Calculated properties

Calculations on the reaction Hf(NMe2)4 → HfC8H24N4(H)* (in which the surface's O-H bond parts, with what it took from the surface in brackets; Hf(NMe2)4 = tetrakis(dimethylamido)hafnium) at a full inhibitor layer of pinacolborane (bound by HBpin + H* → BC6H12O2* + H2; 3.3 per nm²) on amorphous HfO2 with 6.7 OH/nm² (simulation cell cross-section 1.19 nm²) with rev-vdW-DF2//r²SCAN+rVV10 (remark: not checked against measurements; one patch of a glass that a learned potential made) yield an E(adsorbed products) − E(separated reactants) of 1.61 eV.
Calculations on the reaction Mo(CO)6 → Mo(CO)5* + CO at a full inhibitor layer of octylphosphonic acid (bound by OctPO3H2 + OH* → PC8H18O3* + H2O; 4.1 per nm²), less one molecule per cell, on amorphous SiO2 with 4.1 OH/nm² (simulation cell cross-section 1.45 nm²) with r²SCAN+rVV10 (remark: not checked against measurements; one patch of a glass that a learned potential made; the reference layer relaxed to a lower form; the slab has a lower form) yield an E(adsorbed products) − E(separated reactants) of 0.82 eV.
Calculations on the reaction O-H* + MoCl5 → O-MoCl4* + HCl at a full inhibitor layer of (dimethylamino)trimethylsilane (bound by SiMe3(NMe2) + H* → SiC3H9* + C2H7N; 3.3 per nm²), less one molecule per cell, on Si0.5Ge0.5(100), with OH on each dimer's Si and H on its Ge, on alternate sides of the row (1.22 nm² cell) with rev-vdW-DF2//r²SCAN+rVV10 (remark: not checked against measurements; one random arrangement of the alloy) yield an E(adsorbed products) − E(separated reactants) of -0.83 eV and an E(separated products) − E(separated reactants) of -0.70 eV.
Calculations on the reaction GaCl3 → GaCl2* + Cl* at a full inhibitor layer of aniline (bound by aniline → C6H6N* + ½ H2; 4.5 per nm²), less one molecule per cell, on bare (100) face of TiN (simulation cell cross-section 1.78 nm²) with rev-vdW-DF2//r²SCAN+rVV10 (remark: not checked against measurements) yield an E(adsorbed products) − E(separated reactants) of -2.27 eV.
Calculations on the reaction C5H14NSi* → CH2* + C4H12NSi* at a full inhibitor layer of (dimethylamino)trimethylsilane (bound by SiMe3(NMe2) → SiC5H14N* + ½ H2; 2.2 per nm²) on bare Ru(10-10) (0.92 nm² cell) with r²SCAN+rVV10 (remark: this method missed its lab check on layers' densities and losses; r2SCAN+rVV10's magnetism here may be an artefact; the products may lie far above their lowest places) yield a ΔE_rxn to the adsorbed products of -0.29 eV.
Calculations on the reaction [C2H6N]* + HfCl4 → Cl* + [C2H6N]HfCl3 at a full inhibitor layer of bis(dimethylamino)dimethylsilane (bound by SiMe2(NMe2)2 → SiC4H12N* + C2H6N*; 1.3 per nm²) on bare cubic TaN(100), distorted (simulation cell cross-section 1.54 nm²) with r²SCAN+rVV10 (remark: not checked against measurements; in the adsorbed product the ligand only bridges to the surface; its electronic state is in doubt; the ideal slab's distortion is peculiar to this cell) yield an E(adsorbed products) − E(separated reactants) of -0.42 eV.
With HSE06-D3(BJ)//r²SCAN+rVV10, we obtain for the reaction [C6H6N]* + Ru(tmm)(CO)3 → [C6H6N]Ru(tmm)(CO)2* + CO (Ru(tmm)(CO)3 = tricarbonyl(trimethylenemethane)ruthenium) at a full inhibitor layer of aniline (bound by aniline → C6H6N* + H*; 2.7 per nm²) on bare amorphous Al2O3 (1.11 nm² cell) (remark: not checked against measurements; one patch of a glass that a learned potential made) an E(adsorbed products) − E(separated reactants) of 0.46 eV and an E(separated products) − E(separated reactants) of 0.62 eV.
With r²SCAN+rVV10, we obtain for the reaction [C4H9S]* + AlMe3 → Me* + [C4H9S]AlMe2 (AlMe3 = trimethylaluminium) at a full inhibitor layer of butanethiol (bound by BuSH → C4H9S* + ½ H2; 6.1 per nm²) on clean tungsten (110) surface (simulation cell cross-section 1.48 nm²) (remark: not checked against measurements) an E(adsorbed products) − E(separated reactants) of 1.84 eV.
Calculations on the reaction O-[C4H12NSi]* + Hf(NMe2)4 → O-Hf(NMe2)3* + [C4H12NSi]NMe2 (Hf(NMe2)4 = tetrakis(dimethylamido)hafnium) at a full inhibitor layer of bis(dimethylamino)dimethylsilane (bound by SiMe2(NMe2)2 + H* → SiC4H12N* + C2H7N; 2.0 per nm²) on amorphous MoO3, OH coverage 4.1 nm⁻² (native MoOx model) (simulation cell cross-section 1.46 nm²) with optB88-vdW//r²SCAN+rVV10 (remark: not checked against measurements; one patch of a glass that a learned potential made) yield an E(separated products) − E(separated reactants) of -0.08 eV.
With r²SCAN+rVV10, we obtain for the reaction MoF6 → MoF5* + F* at a full inhibitor layer of butanethiol (bound by BuSH → C4H9S* + ½ H2; 5.9 per nm²) on bare Mo(110) (1.54 nm² cell) (remark: not checked against measurements; the inhibitors move aside, over an unknown barrier) an E(adsorbed products) − E(separated reactants) of -1.55 eV.
Calculations on the reaction N-H* + Ru(EtCp)2 → N-Ru(EtCp)* + EtCpH (Ru(EtCp)2 = bis(ethylcyclopentadienyl)ruthenium) at a full inhibitor layer of 1,2-ethanedithiol (bound by ethanedithiol + NH2* → C2H5S2* + NH3; 3.4 per nm²), less one molecule per cell, on amorphous Si3N4 with 4.3 NH2 and 4.3 NH per nm² (1.16 nm² cell) with r²SCAN+rVV10 (remark: not checked against measurements; its edge-sharing tetrahedra may be unusually reactive; one patch of a glass that a learned potential made; the reference layer relaxed to a lower form; the slab has a lower form) yield an E(adsorbed products) − E(separated reactants) of 1.31 eV.
With r²SCAN+rVV10, we obtain for the reaction RuO4 → RuO3* + O* on Cu(100)-c(2×2)-Cl (fourfold hollow sites) (simulation cell cross-section 1.01 nm²) (remark: not checked against measurements; other bonds change too) a reaction energy with the products still adsorbed and the surface annealed, referenced to the separated reactants of -0.56 eV.
With r²SCAN+rVV10, we obtain for the reaction Ru(C6H6)(chd·H)* + H2 → RuH(C6H6)* + chd·H2 on Si(100)-(2×1), with one H on each dimer atom, carrying the product of Si-H* + Ru(C6H6)(chd) → Si-Ru(C6H6)(chd·H)* (simulation cell cross-section 1.18 nm²) (remark: not checked against measurements) an E(separated products) − E(separated reactants) of -0.62 eV.
With HSE06-D3(BJ)//r²SCAN+rVV10, we obtain for the reaction Ru(tmm)(CO)3 → C7H5O3Ru* + H* (by C-H scission, and then H2O leaves to the gas; Ru(tmm)(CO)3 = tricarbonyl(trimethylenemethane)ruthenium) at a full inhibitor layer of butanethiol (bound by BuSH + OH* → C4H9S* + H2O; 5.7 per nm²), less one molecule per cell, on wurtzite CoO(0001) with 5.7 bridging OH per nm² (a model of cobalt's native oxide) (1.40 nm² cell) (remark: not checked against measurements) an E(adsorbed products) − E(separated reactants) of 2.05 eV and an E(separated products) − E(separated reactants) of 2.32 eV.
With RPBE//r²SCAN+rVV10, we obtain for the reaction Ru(EtCp)(dmpd) → C14H19Ru* + H* (by C-H scission; Ru(EtCp)(dmpd) = (2,4-dimethylpentadienyl)(ethylcyclopentadienyl)ruthenium) on clean cobalt (0001) surface (simulation cell cross-section 0.84 nm²) (remark: not checked against measurements) a reaction energy with the products still adsorbed and the surface annealed, referenced to the separated reactants of 1.26 eV.